DFT (PBE) run on Sn4S5Se3 in R3m, no. 160, +1.6% biaxial strain in the (0001) plane (remark: doubtful) finished: hole mass (harmonic mean over directions) = 0.741 m_e
DFT (PBE) run on Mn4Sn2CN in P-3m1 finished: net moment = 0.84 μB per atom
MS2 run on Au2CuIn in P4/mmm, no. 123, +3% biaxial strain in the (001) plane finished: density of states within about 0.2 eV of the Fermi level = 0.290 states/eV per atom, mean Fermi velocity = 11.70 10⁵ m/s
DFT (PBE) run on Ba2Co2In in C2, no. 5 finished: lattice constant a = 10.39 Å, lattice constant b = 6.445 Å, lattice constant c = 8.179 Å, β of the conventional cell = 102.3 °
DFT (PBE) run on Hf5CN4 in R-3m, no. 166, +1.5% biaxial strain in the (0001) plane finished: strain normal to the (0001) plane = -1.081 %
revPBE run on Ti2HgN2 in P4mm, no. 99 finished: theoretical band gap = 0.00 eV
rev-vdW-DF2 run on PtAs2 (platinum diarsenide) in Pa-3, no. 205 (remark: doubtful: the gap is so narrow that the bands may be crossed or inverted) finished: theoretical band gap = 0.08 eV [experiment: band gap 0.5 eV]
PBE+U run on EuFe2Ni3P3 in Cmcm finished: net moment = 0.76 μB per atom
WC run on BaCa2PbSe in P4/mmm finished: theoretical band gap = 0.00 eV
DFT (PBEsol) run on InSb (indium antimonide) in F-43m, no. 216, on the lattice of GaSb finished: mean distance to the nearest neighbour = 2.646 Å, mean distance from the In site to its 4 nearest neighbours = 2.646 Å
HSE06@PBE run on MgGeO2 in C2/m, no. 12, at 10 GPa finished: theoretical band gap = 3.37 eV
SevenNet-l3i5 (machine-learned potential) run on HfTiW2Mo2 in Imm2, no. 44 finished: volume = 17.9 Å³ per atom
GFN1-xTB (tight binding) run on Mo4Se4TeS3 in Cm, +2% uniaxial strain along [100] (remark: doubtful) finished: hole mass (harmonic mean over directions) = 1.664 m_e
DFT (PBE) run on Na2O (sodium oxide) in Pn-3m, no. 224, on the lattice of Ag2O finished: theoretical smallest direct gap = 0.817 eV
DFT (PBEsol) run on WNb3 in P4/mmm, no. 123 finished: density of states within about 0.2 eV of the Fermi level = 1.085 states/eV per atom
DFT (PBEsol) run on hexagonal BaVSe3 in P63/mmc, no. 194 finished: density of states within about 0.2 eV of the Fermi level = 0.787 states/eV per atom, spin polarisation near the Fermi level = 69.94 %, largest spin moment on one atom = 1.048 μB